[Ni(C<sub>2</sub>H<sub>6</sub>NO)(H<sub>2</sub>O)<sub>4</sub>]⁺(aq), octahedral, triplet, ligand bound by 1 alcohol O and 1 amine N; ligand, in any protonation state: ethanolamine by B3LYP-D4/C-PCM with 12 explicit outer waters (remark: a structure keeps a stray imaginary mode) -> mean bond length from Ni to the ligand's alcohol O 2.062 Å, mean bond length from Ni to the ligand's amine N 2.082 Å, mean bond length from Ni to water 2.139 Å, number of hydrogen bonds donated to the outer waters 9, number of hydrogen bonds accepted from the outer waters 5